Simulation summary

| formula | symmetry | theory | result |
|---|---|---|---|
| Pd4PtZnSe | P4/mmm | r²SCAN | formation energy from the elements -0.34 eV/atom |
| IrPS | Pmn21 | HSE06 | computed VBM–CBM gap 1.95 eV |
| LuPdIn | P-62m | r²SCAN | planar-surface αs 43 %; plasmonic quality factor −ε1/ε2 at 633 nm 0.12; reflectivity at 633 nm 54 %; T_vis (daylight, 10 nm thick film) 27 % |
| Sr2FeH6 | Fm-3m | r²SCAN | computed Eg (direct) 1.92 eV |
| Ag2MgI4 | I-42m | r2SCAN+rVV10 | mean atomic volume 36.4 Å^3/atom |
| Ba2AlTaO6 | Fm-3m | r²SCAN | formation energy from the elements -3.30 eV/atom |
| Mo3AlSi5 | C2 | r²SCAN | mean atomic volume 13.6 Å^3/atom |
| LaBO3 | Pnma | r²SCAN | ε_inf 3.58; minimum optical phonon frequency at q = 0 102 cm-1; highest Γ-point phonon frequency including LO–TO splitting 1390 cm-1 |
| LiYCu2P2 | P-3m1 | GGA-PBEsol | ρel-ph (T = 300 K, lowest-resistivity direction) 24.75 micro-ohm cm; ρ_max/ρ_min over crystal directions 1.20; resistivity due to phonon scattering at 77 K, calculated with Ziman's formula 3.83 micro-ohm cm; relative temperature coefficient of the electron-phonon resistivity, d(ln ρ)/dT, at room temperature 0.38 % per K; τ_Drude(300 K) 33.0 fs; DFT-PBEsol intraband plasma frequency 2.31 eV |
| MoO3 | P21 | r2SCAN+rVV10 | min. optical phonon freq. 154 cm-1; highest Γ-point phonon frequency including LO–TO splitting 1016 cm-1 |
| Rb2Ca2W3O12 | P213 | HSE06 | computed Eg (direct) 5.96 eV |
| Sr5Cu6ThO12 | P4/mmm | r2SCAN+rVV10 | formation energy from the elements -2.13 eV/atom |
| Li3PO2S2 | Pca21 | r²SCAN | formation energy from the elements -1.82 eV/atom |
| LiMgN | F-43m | r2SCAN, averaged at 300 K | avg. mh* 1.50 m0 |
| Li4IrH3 | P-6m2 | r²SCAN | maximum atomic magnetic moment μ_max 0.07 Bohr magnetons; net magnetization 0.01 T; magnitude of the spin polarisation of the Fermi-level density of states 3 %; magnetic energy difference ΔE = E_other − EFM (lowest-energy other order) 1.1 meV per magnetic atom |
| HfO(ClO2)2 | I212121 | r²SCAN | ρ 4.20 g/cm3; energy relative to competing phases 337 meV/atom; cohesive energy Ec 4.02 eV/atom |